DFT results

Task: estimate the DFT-PBEsol result for LaTeBr (space group P4/nmm).
Answer: lowest optical phonon at the zone centre (negative if imaginary) 58.76 cm⁻¹, mean lattice thermal conductivity at 300 K 2.848 W/(m K), lattice thermal conductivity across the c axis at 300 K 3.052 W/(m K), lattice thermal conductivity along the c axis at 300 K 2.441 W/(m K) and mean lattice thermal conductivity at 300 K with a single isotope of each element 2.874 W/(m K)

Task: estimate the DFT-HSE06 result for Sc₂Co (space group I4/mcm) (on the lattice of Nb2Co).
Answer: lowest optical phonon at the zone centre (negative if imaginary) 98.96 cm⁻¹

Q: What does r2SCAN+D3(BJ) give for CdCl₂ (space group P3̄m1)?
A: The lowest optical phonon at the zone centre (negative if imaginary) is 139.7 cm⁻¹, the mean lattice thermal conductivity at 300 K is 2.642 W/(m K), the lattice thermal conductivity across the c axis at 300 K is 3.522 W/(m K) and the mean lattice thermal conductivity at 300 K with a single isotope of each element is 2.663 W/(m K).

Q: What does PET-OMat-S (machine-learned potential) give for SrAuSn₂Si (space group I4mm)?
A: The lowest optical phonon at the zone centre (negative if imaginary) is 54.97 cm⁻¹.